{"formula": "wurtzite aluminum nitride", "case": "Ca_Al-B_Al complex, charge +1, spin 1, about C1 symmetry, nucleus: Al with 4 N at 1.87 to 1.90 Å, 4.31 Å from the atom with the most spin", "xc": "PBEsol on HSE06 geometries", "quadrupole coupling eQVzz/h of ²⁷Al [MHz]": 5.30, "net spin on the atom (in its Voronoi cell) [electrons]": -0.001}
{"formula": "α-aluminum oxide", "case": "Os_Al, charge +1, spin 1, about C1 symmetry, nucleus: Al with 6 O at 1.83 to 2.00 Å, 2.87 Å from the atom with the most spin", "xc": "r2SCAN on HSE06 geometries", "remark": "not fully relaxed", "quadrupole coupling eQVzz/h of ²⁷Al [MHz]": -2.59, "net spin on the atom (in its Voronoi cell) [electrons]": 0.004}